Computed values

K3AlV2O8 in P-3m1; DFT-r2SCAN; net spin moment 0.0 μB/atom
KZnCrO3 in R3m; DFT-r2SCAN; calculated band gap 2.5 eV
BaPdO3 in P63/mmc; DFT-PBE; calculated direct gap Eg^dir 1.62 eV
Li3Co5O8 in R-3m; r2SCAN+U; atomic volume 9 A^3/atom
K6Mn7Sb3O18 in P-1; r2SCAN+U; energy relative to competing phases 17 meV atom⁻¹
AgNO in C2/m; DFT-HSE06; calculated band gap 2.5 eV
K2Tl3Mo2I11 in C2/m; r2SCAN+rVV10; largest local moment 2.15 Bohr magnetons; volume magnetization μ0M 0.00 T; energy change from FM to the most stable non-FM ordering -240 meV per magnetic atom
Mg3ReN4 in I-42m; DFT-r2SCAN; enthalpy of formation -0.7 eV atom⁻¹
KAuTe in P63/mmc; DFT-r2SCAN; enthalpy of formation -0.8 eV atom⁻¹
LuMoF5 in P4/m; r2SCAN+U; calculated band gap 3.5 eV
ScO(OH) in Pmn21; DFT-HSE06; atomic volume 9 A^3/atom
LaTiO2N in Ima2; DFT-HSE06; net spin moment 0.0 μB/atom